Calculated properties

Mo1 Si2 in I4/mmm, tetragonal, freestanding (110) thin film (t = 2.94 nm), 13 atomic layers thick, top surface covered by an ordered fluorine overlayer at 5.6 atoms nm⁻² | PBEsol on rescaled r2SCAN geometries (remark: not checked against measurements) | fluorine adsorption energy ΔE$_{ads}$ per adatom (referenced to ½ F$_{2}$, negative if favorable, without zero-point correction): -3.61 eV